Simulation summary

## clean TiN(100), Si atom (bonded to 3 H and Cl, and to N of the surface) of intact adsorbed SiH3Cl, adsorption density 0.86 nm⁻²
PBEsol ΔSCF on r2SCAN+rVV10 geometries results
remark: its lab check passed, but had no case like this; at best metastable, as a reacted form is lower
Si 2p3/2 core-level binding energy (CLBE, Fermi-level reference, aligned to one measured peak): 101.85 eV

## SiO2 on Si(110), O atom (bonded to 2 Si at 1.61 to 1.65 Å with an angle of 152°; 3.4 Å from the defect's centre; 0.4 Å into the amorphous SiO2 from the interface) at interstitial O (charge 0; 0.7 Å into the Si from the interface) in a stack
HSE06 hybrid DFT results
remark: one small model of the interface
ground-state IAO charge of O: -0.91 e

## palladium silicide (PdSi) (space group Pnma, no. 62), unsupported (100) film with a thickness of 0.56 nm, made, atomic layers: 8, termination: Si on Pd (both surfaces), as-cut outer layer spacing: 0.97 Å
PBEsol on rescaled r2SCAN geometries results
remark: not checked against measurements
energy per atom relative to the bulk crystal at 0 K: 0.580 eV per atom
effective surface energy γ_eff at 0 K (excess energy per nominal area): 1.78 J/m2

## dangling bond of Si3≡Si• type near the Si(001)/HfO2 interface, 0.6 Å into the Si from interface 1, the upper (001) face of Si against HfO2, total charge 0, reaction: Si-H + HF → Si-F + H2
HISS + transition-state theory with a kT/h prefactor results
remark: one path at one site in one model; an end point may not be fully relaxed; more than one step, with one saddle converged; the path dips below its end; not checked against measurements
log10(k_reverse [s⁻¹]) at 125 °C, incl. ZPE: -10.5
log10(k_reverse [s⁻¹]) at 400 °C, incl. ZPE: -0.7

## wurtzite AlN, titanium substitutional on aluminum next to hydrogen at an interstitial site (Ti_Al–H_i), charge -1, Cs symmetry, local vibrational mode: the 2nd highest of 3
r2SCAN meta-GGA results
harmonic wavenumber: 1556 1/cm
harmonic frequency with the defect's H replaced by D: 1119 1/cm

## clean InN(0001) with a 2×2 In-adatom reconstruction, reaction CH4(g) → CH3* + H* (dissociative adsorption; CH3 goes to the In rest atom and H to the In adatom) at an adatom and the nearest rest atom (bare In and bare In), cell cross-section 1.30 nm² parallel to the surface
r2SCAN+rVV10 results
remark: this method missed its lab check on barriers; the path was followed in a higher electronic state
ΔE‡ measured from the infinitely separated reactants: 1.43 eV

## Ga-Zn-O in the amorphous phase (Ga:Zn at. ratio 1:2), Ga atom (bonded to 4 O; 3.42 Å from the defect) at an O vacancy holding two H (charge +2; as one H on metal and a hydroxyl; the missing O was bonded to 4 Zn; nearest metals Zn at 1.8 Å, Zn at 1.9 Å, Zn at 2.1 Å, Zn at 2.4 Å and Zn at 3.4 Å)
r2SCAN meta-GGA results
remark: such values missed their lab check; a learned potential made the glass; the sign means little, as η is near 1
quadrupole interaction constant C_Q of the ⁷¹Ga nucleus: -11.5 MHz
η (EFG): 0.95

## H-rich nitride or polysilazane cluster SiH(NH2)2-H: Si-H bond cleavage by aqueous OH⁻, 3 extra explicit H2O, [etchant] = 1 M, associative pathway
LC-ωPBE-D3(BJ)/SMD//B3LYP-D4 results
remark: this method missed its lab check; the change with temperature is unreliable
log10 of the Eyring rate constant per bond (s⁻¹) at 80 °C and 1 M etchant: 1.9

## Ga-Zn-O in the amorphous phase (Ga:Zn at. ratio 1:1), Ga atom (bonded to 4 O; 3.41 Å from the defect) at an O vacancy holding two H (charge 0; as two H on metals; the missing O was bonded to 2 Ga and 1 Zn; nearest metals Ga at 1.8 Å, Ga at 1.9 Å, Zn at 2.4 Å, Zn at 2.6 Å and Ga at 3.4 Å)
LAK on r2SCAN geometries results
remark: such values missed their lab check; a learned potential made the glass; includes a lasting rearrangement of the glass
quadrupole interaction constant C_Q of the ⁷¹Ga nucleus: 23.3 MHz

## single Pd atom adsorbed on Hf(0001)
transition-state theory on r2SCAN+rVV10 with PBEsol's prefactor results
remark: this method missed its lab check on barriers; the slab's magnetism may be an artefact
jump rate per path along the easiest diffusion direction at 25 °C: 4.1e+07 s⁻¹
jump rate per path along the easiest diffusion direction at 100 °C: 3.7e+08 s⁻¹
jump rate per path along the easiest diffusion direction at 250 °C: 4.5e+09 s⁻¹
jump rate per path along the easiest diffusion direction at 400 °C: 1.8e+10 s⁻¹

## hydroxylated α-Al2O3(0001) (15.3 bridging OH nm⁻²), reaction O-H* + TiCp(NMe2)3 → O-Ti(C5H5)(NMe2)2* + HNMe2 (first ligand exchange), calculated in a cell of 1.37 square nanometers
transition-state theory on HSE06-D3(BJ)//r2SCAN+rVV10 results
remark: r2SCAN+rVV10 missed its lab check on barriers; a lower path may exist
log10 of the first-order rate constant in s⁻¹ for barrier crossing from the adsorbed state at 100 °C: -7.1
log10 of the first-order rate constant in s⁻¹ for barrier crossing from the adsorbed state at 200 °C: -2.9
log10 of the first-order rate constant in s⁻¹ for barrier crossing from the adsorbed state at 300 °C: -0.2
log10 of the first-order rate constant in s⁻¹ for barrier crossing from the adsorbed state at 400 °C: 1.7

## one hydrogen atom on suspended defect-free monolayer 1H-WS2
HSE06-D3(BJ) on r2SCAN+rVV10 geometries results
remark: r2SCAN+rVV10 missed the one such barrier measured; bonds of the sheet break open; partly strain, at r2SCAN+rVV10's lattice constant
transition-state energy E_TS for penetration (isolated-atom reference): 0.63 eV
relative energy at the transition state for passing through the sheet (reference ½ H2): 2.89 eV

## Cu self-diffusion along the coincidence interface of Cu(111) with Ti-terminated TiN(111), 4:3 supercell match, relative rotation 30°, with the strain (-2.4% and -2.4%) applied to TiN
DFT (PBEsol) results
remark: the same calculation in r2SCAN missed its lab check; an idealized interface
diffusion activation energy along [-101], including any defect formation: 1.53 eV
diffusion activation energy along [1-21], including any defect formation: 1.53 eV
activation energy in the easiest direction minus the bulk value: -0.54 eV

## β-Ga2O3 (space group C2/m, no. 12), iridium substitutional on gallium (Ir_Ga), lowest formation energy configuration for each q
HSE06 hybrid DFT results
remark: the supercell may bias an open shell's anisotropy; not checked against measurements
lowest principal elastic dipole moment at charge +1 and E_F = E_v (positive sign: defect expands the lattice): 1.3 eV
elastic dipole tensor, middle principal component, q = +1, E_F at VBM, positive if the defect expands the lattice: 3.2 eV
P_max(q = +1, E_F = E_VBM), largest eigenvalue of the elastic dipole tensor (positive = expansion): 4.8 eV

## intermetallic Cu3Al (space group Pmmn, no. 59), unsupported (001) film with a thickness of 0.45 nm, made, a shorter than b, 4 atomic layers, Al/Cu-terminated on both faces, cut 0.77 Å above the next Cu layer, 300 K, current along [010]
PBEsol on rescaled r2SCAN geometries results
remark: not checked against measurements
ballistic conductance per unit width for a Fermi level shift of -0.2 eV: 7.71 G₀/nm
ballistic conductance per unit width for a Fermi level shift of -0.1 eV: 8.03 G₀/nm
ballistic conductance per unit width for a Fermi level shift of +0.1 eV: 8.49 G₀/nm
ballistic conductance per unit width for a Fermi level shift of +0.2 eV: 8.08 G₀/nm

## substitutional N on the O site near the a-SiO2/a-InGaZnO4 interface, model 2, z = 3.5 Å into amorphous InGaZnO4, with z = 0 at interface 1
r2SCAN meta-GGA results
remark: one site in one model; one charge is only metastable; the glass itself may hold the carrier; includes a wider rearrangement of the stack; an unsure charge correction; the same calculation in HSE06 missed its lab check
ε(+5/+4) − E_VBM, a-InGaZnO4: 1.64 eV
ε(+4/+3) − E_VBM, a-InGaZnO4: 2.03 eV